Q: What does r2SCAN give for interstitial B at the Σ9 (221)[1-10] symmetric tilt grain boundary in CsCl-type NiAl (one B atom per 0.25 nm² of boundary, pulled along its normal at 0 K with the lateral lattice held, 56-site bicrystal 4.0 Å across at its narrowest with boundaries 14 Å apart) (remark: a lower structure of the boundary may exist; a rearranged structure's, as it gave way in part first, so it may depend much on the loading steps)?
A: The mean lateral stress σ_lat at the normal-stress peak, tension positive is 11.2 GPa and the in-plane shear stress on the boundary at peak normal stress is 0.0 GPa.

Task: estimate the r2SCAN result for interstitial O at the (11-21)[1-100] symmetric tilt grain boundary in hcp Ti (one O atom per 0.25 nm² of boundary, pulled along its normal at 0 K with the lateral lattice held, 36-site bicrystal 5.1 Å across at its narrowest with boundaries 13 Å apart) (remark: a lower structure of the boundary may exist; the cell's two boundaries interact; the boundary hardly binds this guest, so it's unlikely to reach this coverage; a rearranged structure's, as it gave way in part first, so it may depend much on the loading steps; a magnetic state lies lower at the highest stress).
Answer: mean lateral stress σ_lat at the normal-stress peak, tension positive 13.7 GPa and in-plane shear stress on the boundary at peak normal stress 0.8 GPa